First-principles data

Q: What does LAK on r²SCAN geometries give for a Zn atom (bonded to 4 O; 3.25 Å from the defect) at an O vacancy (charge +2; the missing O was bonded to 2 In, 1 Ga and 1 Zn; nearest metals Zn at 2.5 Å, In at 2.5 Å, Ga at 2.7 Å, In at 2.8 Å and Zn at 3.1 Å) in amorphous InGaZnO₄ (a-InGaZnO₄) (remark: such values missed their lab check; a learned potential made the glass)?
A: The C_Q (e²qQ/h) of ⁶⁷Zn is 18.7 MHz.

Q: What does r²SCAN give for a Zn atom (bonded to 4 O; 2.82 Å from the defect) at an O vacancy holding two H (charge +2; as one H on metal and a hydroxyl; the missing O was bonded to 2 In and 2 Zn; nearest metals Zn at 1.8 Å, Zn at 2.3 Å, In at 2.5 Å, In at 2.6 Å and Zn at 2.8 Å) in amorphous In-Zn-O with In:Zn = 1:3 (remark: such values missed their lab check; a learned potential made the glass; the sign means little, as η is near 1)?
A: The C_Q (e²qQ/h) of ⁶⁷Zn is -21.7 MHz and the EFG asymmetry parameter η is 1.

Q: What does HSE06 on r²SCAN geometries give for a Zn atom (bonded to 4 O; 2.36 Å from the defect) at interstitial H (charge +1; as a hydroxyl; nearest metals Zn at 2.4 Å, Ga at 2.4 Å, Ga at 2.5 Å, Ga at 2.5 Å and Zn at 2.6 Å) in amorphous phase of In-Ga-Zn-O with 1:3:6 cation stoichiometry (remark: such values missed their lab check; a learned potential made the glass; includes a lasting rearrangement of the glass)?
A: The C_Q (e²qQ/h) of ⁶⁷Zn is 18.8 MHz.

Q: What does r²SCAN with semicore states give for a Zn atom (bonded to 4 O at 1.97 to 2.11 Å) in amorphous phase of In-Ga-Zn-O with 2:1:1 cation stoichiometry (undefected host, quenched structure no. 3) (remark: such values missed their lab check; a learned potential made the glass)?
A: The C_Q (e²qQ/h) of ⁶⁷Zn is 13.7 MHz.

Task: estimate the LAK on r²SCAN geometries result for a Zn atom (bonded to 4 O; 3.53 Å from the defect) at an O vacancy (charge +2; the missing O was bonded to 1 In and 3 Zn; nearest metals Zn at 2.0 Å, Zn at 2.2 Å, Zn at 2.5 Å, In at 2.6 Å and Zn at 3.4 Å) in amorphous In-Zn-O with In:Zn = 1:1 (remark: such values missed their lab check; a learned potential made the glass).
Answer: C_Q (e²qQ/h) of ⁶⁷Zn 18.1 MHz

Task: estimate the HSE06 on r²SCAN geometries result for a Zn atom (bonded to 4 O at 1.97 to 2.05 Å) in amorphous phase of In-Ga-Zn-O with 5:1:6 cation stoichiometry (undefected host, quenched structure no. 2) (remark: such values missed their lab check; a learned potential made the glass).
Answer: C_Q (e²qQ/h) of ⁶⁷Zn 17.2 MHz

Q: What does HSE06 on r²SCAN geometries give for a Zn atom (bonded to 4 O; 2.36 Å from the defect) at an O vacancy holding two H (charge +2; as one H on metal and a hydroxyl; the missing O was bonded to 2 Ga and 1 Zn; nearest metals Ga at 1.8 Å, Zn at 1.9 Å, Ga at 2.0 Å, Ga at 3.2 Å and Ga at 3.4 Å) in amorphous phase of In-Ga-Zn-O with 1:1:4 cation stoichiometry (remark: such values missed their lab check; a learned potential made the glass)?
A: The C_Q (e²qQ/h) of ⁶⁷Zn is -15.4 MHz.

Task: estimate the HSE06 on r²SCAN geometries result for a Zn atom (bonded to 4 O; 2.39 Å from the defect) at an O vacancy holding one H (charge +1; as H on metal; the missing O was bonded to 3 Ga; nearest metals Ga at 1.9 Å, Ga at 2.3 Å, Ga at 2.3 Å, Zn at 2.5 Å and Ga at 3.4 Å) in amorphous phase of In-Ga-Zn-O with 1:2:1 cation stoichiometry (remark: such values missed their lab check; a learned potential made the glass).
Answer: C_Q (e²qQ/h) of ⁶⁷Zn 37.8 MHz